DFT results

With HSE06 + SOC, we obtain for an In0.375Ga0.625As0.5Sb0.5/AlSb heterostructure, (001) orientation, at the in-plane lattice constant of GaSb a conduction band step from In0.375Ga0.625As0.5Sb0.5 to AlSb of 0.983 eV, a valence band step from AlSb to In0.375Ga0.625As0.5Sb0.5 of 0.220 eV, a calculated bandgap of In0.375Ga0.625As0.5Sb0.5 of 0.253 eV and a calculated bandgap of AlSb of 1.46 eV.